Ti2PbC (P63/mmc) / HSE06 (remark: not checked against measurements) / ρ₀λ product along a (constant mean free path approximation) 9.52 ×10⁻¹⁶ Ω m² / (ρ₀λ)_c, constant mean free path 36.2 ×10⁻¹⁶ Ω m² / ρλ averaged over directions at constant λ 12.6 ×10⁻¹⁶ Ω m²
Si3N4 in the amorphous state, one H2 molecule / transition-state theory on PBE0-D3(BJ) on r²SCAN+rVV10 geometries (remark: not checked against measurements; a learned potential made the glass; for the intact gas, which may also react with the glass; uncertain by an order of magnitude or more; a real film may be far more permeable; in some cells the gas reacts beyond the saddle) / dilute-gas permeability at 25 °C (log10 of the value in mol/(m s Pa), median of 5 cells) -59.4 / dilute-gas permeability at 200 °C (log10 of the value in mol/(m s Pa), median of 5 cells) -42.4 / dilute-gas permeability at 400 °C (log10 of the value in mol/(m s Pa), median of 5 cells) -33.8 / dilute-gas permeability at 900 °C (log10 of the value in mol/(m s Pa), median of 5 cells) -25.2
MoF6 adsorbed on chlorinated rutile TiO2(110), with 2.6 terminal Cl and 2.6 bridging Cl per nm², coverage 0.87 per nm², intact / r²SCAN+rVV10 / minimum F-Ti distance between adsorbate F and surface Ti 2.30 Å / largest change in Mo-F bond length on adsorption 0.059 Å
amorphous SiO2 with 4.1 Si-CH3 per nm², etch step (*O)3Si(CH3) + HCl(g) → (*O)2SiCl(CH3) + *OH (HCl breaking the Si-O back bond), at the Si that starts bonded to O at 1.62, O at 1.64, O at 1.67 and C at 1.85 Å, whose 1.62 Å bond breaks, 1.45 nm² cell / HSE06-D3(BJ)//r²SCAN+rVV10 with a ωB97M-V cluster correction (remark: not checked against measurements; may include the release of crowding strain; one patch of a glass that a learned potential made; one site of one small amorphous model) / ΔE (separated reactants → product) 0.64 eV
a-Al2O3 (7.2 OH/nm²), reaction OH* + pyrrole → NC4H4* + H2O, 1.11 nm² periodic slab model / HSE06-D3(BJ)//r²SCAN+rVV10 (remark: r2SCAN+rVV10 missed its lab check on barriers; one patch of a glass that a learned potential made; other bonds change too; the slab has a lower form) / ETS − E(separated reactants) -0.01 eV
monoclinic HfO2 (P21/c), Ru on Hf's site, net spin 0 μB at charge -2 and 1 μB at charge -3 / DD-r²SCAN (remark: a lower electronic state was found; one charge is never the lowest (negative U); such values missed their lab check) / relaxation energy in charge state -2, from the equilibrium geometry of charge state -3 2.80 eV
clean Ru(0001) surface after addition of 7.9 Cl/nm², recoil ejection of Cl from the surface, Cl recoil perpendicular to and away from the surface, outermost site, 3 Cl–Ru surface bonds, cell area 0.76 nm², 0 K / r²SCAN molecular dynamics (remark: this method missed its lab check on differences between elements' cohesive energies; from the kinematics of one elastic head-on hit from behind, so not a sputtering threshold) / incident He ion energy Ei at which T_max reaches the recoil threshold 9.15 eV / incident Ne ion energy Ei at which T_max reaches the recoil threshold 3.61 eV / incident Ar ion energy Ei at which T_max reaches the recoil threshold 3.35 eV / incident Kr ion energy Ei at which T_max reaches the recoil threshold 3.99 eV / incident Xe ion energy Ei at which T_max reaches the recoil threshold 4.98 eV / minimum electron kinetic energy needed to reach the recoil threshold 51.3 keV
the gas-phase dissociative ionization e⁻ + HNsBu2 → CH3CHNHCH(CH3)CH2CH3 + C2H5⁺ + 2 e⁻, parent molecule: di-sec-butylamine / r²SCAN-D4//ωB97X-D3(BJ) / thermochemical onset at 0 K 11.20 eV
gallium nitride (GaN), B substitutional on N, 1E20 defects/cm3 of charge +4, B shifted off its lattice site (interstitial-like, adjacent vacancy), phonon scattering by carriers not included / r²SCAN + T-matrix and Boltzmann transport (remark: this method missed its lab check on dopants that give free carriers; the defect's scattering is probably a little low; rough, as a distortion around the defect is nearly unstable) / average inverse relaxation time for phonon-defect scattering at 1 THz 0.84 ns⁻¹ / average inverse relaxation time for phonon-defect scattering at 1.5 THz 8.2 ns⁻¹ / average inverse relaxation time for phonon-defect scattering at 2 THz 160 ns⁻¹ / average inverse relaxation time for phonon-defect scattering at 3 THz 200 ns⁻¹ / average inverse relaxation time for phonon-defect scattering at 4 THz 140 ns⁻¹ / average inverse relaxation time for phonon-defect scattering at 6 THz 180 ns⁻¹
bare Mo(110), ordered monolayer of the alkyne C20H38 (R-C≡CH → RCC* + ½ H2, R = octadecyl), 3.58 molecules per nm², 1 per cell / r²SCAN+rVV10 on rev-vdW-DF2 geometries (remark: not checked against measurements) / monolayer formation energy per molecule from the uncoated substrate and the vapor (negative values favorable) -5.19 eV / work function of the unfunctionalized surface 4.76 eV
monoclinic gallium oxide, C in an interstitial position, total magnetic moment 0 μB for q = +2 and 1 μB for q = +1 / HISS (remark: one charge is never the lowest (negative U); from an extrapolated curve; such values missed their lab check) / relaxation energy in charge state +1, from the equilibrium geometry of charge state +2 1.52 eV / mean number of phonons emitted (Huang–Rhys factor) on relaxing in charge state +1 from the charge +2 geometry 32
InGaZnO4 in the amorphous state, O atom (bonded to 1 In, 1 Ga and 1 Zn; 2.82 Å from the defect) at an O vacancy (charge +2; the missing O was bonded to 2 In and 1 Ga; nearest metals In at 2.3 Å, In at 2.5 Å, Ga at 3.0 Å, In at 3.2 Å and Ga at 3.4 Å) / r²SCAN (remark: not checked against measurements; a learned potential made the glass; without the cell's charged background, about 0.2 eV higher per unit of positive charge; with the core hole its sign may differ) / O 1s binding energy shift in the initial-state approximation, relative to the O mean in the pristine film -0.06 eV / initial-state O 1s core-level binding energy shift relative to the same atom in the defect-free structure 0.13 eV